First-principles data

1. bare (0001)-oriented ruthenium surface, C atom (bonded to H and C, and to 3 Ru of the surface; one of 2 alike) of intact adsorbed C2H2, coverage 0.99 per nm²: PBEsol ΔSCF on r2SCAN+rVV10 geometries core-level C 1s binding energy (from the Fermi level, calibrated to one measured line) 284.07 eV
2. amorphous SiO2 with 4.1 OH groups/nm², C atom (in C4H10OSi; bonded to 3 H and C) of the adsorbed product of the step O-H* + O-Si(nPr)(OMe)2* → (O)2Si(nPr)(OMe)* + MeOH (earlier: Si(nPr)(OMe)3 binds at O-H and loses OMe as MeOH), coverage 0.69 per nm²: r2SCAN ΔSCF on r2SCAN+rVV10 geometries (remark: its lab check passed, but had no case like this; one small patch, and a learned potential made the glass; the surface is metastable, as it has a lower form; the product may have lower forms) core-level C 1s binding energy (from the vacuum level of the adsorbate-free surface, calibrated to one measured line) 290.65 eV
3. hydroxylated monoclinic HfO2(-111) surface (2.3 terminal OH/nm², 2.3 bridging OH/nm²), C atom (in C6H17HfN2O; bonded to 2 H, N and C; one of 2 alike) of the adsorbed product of the step O-Hf(NEtMe)3* + H2O → O-Hf(NEtMe)2(OH)* + HNEtMe (earlier: Hf(NEtMe)4 binds at O-H and loses NEtMe as HNEtMe), coverage 0.76 per nm²: r2SCAN ΔSCF on r2SCAN+rVV10 geometries (remark: its lab check passed, but had no case like this; the product may have lower forms) core-level C 1s binding energy (from the vacuum level of the adsorbate-free surface, calibrated to one measured line) 290.76 eV